Calculated properties

The etch step HF(g) → F (on 1 Ti) + H (on 1 O) (HF splitting its H-F bond, starting over Ti and O) on fluorinated anatase TiO2(001), with 4.7 terminal F per nm² (1.28 nm² slab cell) was studied in r2SCAN+rVV10 (remark: not checked against measurements; other bonds change too), where its reaction energy of the same dissociation from separated reactants to the lowest-energy product found (bonding may differ from the equation) equals -1.06 eV. The etch step HBr(g) → Br (on 1 Ga) + H (on 1 O) (HBr splitting its H-Br bond, starting over Zn and O) on amorphous InGaZnO$_{4}$ surface with 6.9 OH nm⁻² (1.16 nm² slab cell) was studied in r2SCAN+rVV10 (remark: not checked against measurements; one patch of a glass that a learned potential made; other bonds change too; the surface is metastable, as it has a lower form), where its reaction energy of the same dissociation from separated reactants to the lowest-energy product found (bonding may differ from the equation) equals -1.92 eV.